DFT results

reaction 3 IrH(PF3)4(g) + 5 SiH4(g) → Ir3Si5(s) + 12 PF3(g) + 23/2 H2(g) by ωB97M-V with measured sublimation enthalpies and rev-vdW-DF2's formation energy of the solid (remark: this method missed its lab check) -> reaction enthalpy at 298 K 1.55 eV
β-Ga2O3, migration of the Zr_Ga–V_Ga pair, path: the lowest for long-range travel along one line, charge -2 by r2SCAN (remark: depends on the cell's size; not checked against measurements) -> migration barrier 2.17 eV
gas-phase reaction SnEt4 + HF → SnEt3F + C2H6 by PBE0-D3(BJ) (remark: not checked against measurements; the barrier from the reactants' complex may be much higher) -> activation enthalpy at 298 K (one step, from separated reactants) 75.2 kJ/mol, activation entropy at 298 K and 1 bar (one step, from separated reactants) -140 J/(mol K)
methylated amorphous SiO2 as a model for SiOCH, with 2.8 Si–CH3 nm⁻² and 1.4 OH nm⁻², reaction Ru(tmm)(CO)3 → Ru(tmm)(CO)2* + CO (Ru(tmm)(CO)3 = tricarbonyl(trimethylenemethane)ruthenium) at a full inhibitor layer of bis(dimethylamino)dimethylsilane (bound by SiMe2(NMe2)2 + H* → SiC4H12N* + C2H7N; 0.7 per nm²), 1.45 nm² supercell by rev-vdW-DF2//r²SCAN+rVV10 (remark: not checked against measurements; from a constrained structure, not a true saddle; one patch of a glass that a learned potential made; the constraint may raise the top; the slab may have a lower form) -> transition-state energy (relative to the separated reactants) 2.27 eV, activation barrier (from the adsorbed state) 2.81 eV, shift of the transition-state energy by the inhibitor (inhibited less uninhibited surface, each at its best site) 1.07 eV
amorphous In-Ga-Zn oxide (In:Ga:Zn = 3:1:1), In atom (bonded to 5 O; 2.92 Å from the defect) at interstitial H (charge -1; as H on metal; nearest metals In at 1.9 Å, In at 2.1 Å, In at 2.9 Å, In at 3.2 Å and In at 3.7 Å) by HSE06 on r²SCAN geometries (remark: such values missed their lab check, which had only other elements; a learned potential made the glass; usually not the lowest form at this charge; includes a lasting rearrangement of the glass) -> quadrupole coupling C_Q of ¹¹⁵In 168 MHz
electron-impact dissociative attachment of OAc gas forming CH3CO and O⁻, parent molecule: the neutral radical of the acetato ligand by CCSD(T)//ωB97X-D3(BJ) (remark: not checked against measurements) -> thermochemical threshold energy at 0 K 2.91 eV
elementary step Ti(C2H5)Br3* → Ti(C2H4)Br3* + H* on the Al-terminated (110) surface of γ-TiAl by harmonic transition-state theory on optB88-vdW//rev-vdW-DF2 (remark: the same calculation in rev-vdW-DF2 missed its lab check on barriers; further bonds break past the saddle) -> log10 of the forward rate constant in s⁻¹ (200 °C) 3.9, log10 of the forward rate constant in s⁻¹ (300 °C) 5.5, log10 of the forward rate constant in s⁻¹ (400 °C) 6.7, log10 of the backward rate constant in s⁻¹ (300 °C, per site at unit coverages) 5.5
Si–O bond cleavage in SiH2(OH)–OSiH3 (HSQ cluster model) by HF2⁻ in aqueous solution, 3 extra explicit H2O, [etchant] = 1 M, associative pathway by PBE0-D3(BJ)/SMD//B3LYP-D4 (remark: this method missed its lab check; the change with temperature is unreliable) -> log10 of the Eyring rate per bond in s⁻¹ (80 °C, 1 mol/L of etchant) 4.7